Computed values

According to r2SCAN, CsPtAtO6 (P312) has an energy separation between the two highest valence bands of 0.04 eV.
According to r2SCAN, ordered Rb0.5K1.5TeO3 (P-3) has a hole eff. mass (ab plane) of 6.2 m_e and an effective mass of holes in the c direction of 2.5 m_e.
According to r2SCAN, ordered Ba$_{0.05}$Ca$_{0.95}$ (P4/mmm) has a Ca–Ca nearest-neighbor distance of 3.92 Å and a shortest Ba–Ca distance of 3.97 Å.
According to r2SCAN, NaFeN (P2$_1$/c) has a mean-field estimate of the ordering temperature of 1470 K, a Weiss constant θ of -1980 K and a magnon band width of 244 meV.
According to HSE06, KHfF$_5$ (Immm) has a theoretical band-gap energy of 9.03 eV.
According to r2SCAN, ScRuPdAl (F-43m) has a theoretical band-gap energy of 0.00 eV.
According to r2SCAN+U+rVV10, Ge$_2$VF$_8$ (P-1) has an elastic stiffness C24 of 2.3 GPa, an elastic stiffness C25 of 2.6 GPa, an elastic stiffness C26 of -6.9 GPa, an elastic stiffness C34 of -3.6 GPa, an elastic stiffness C35 of 4.0 GPa and an elastic stiffness C36 of -4.3 GPa.
At the r2SCAN level, TiIr$_4$Zn$_2$In (P4/mmm) shows a shear modulus of 97.8 GPa, a Young's modulus of elasticity of 257 GPa, a Poisson's ratio of 0.31, a density of 15.1 g cm⁻³, a modulus of hydrostatic compression of 229 GPa and a universal elastic anisotropy (A$_U$) of 0.48.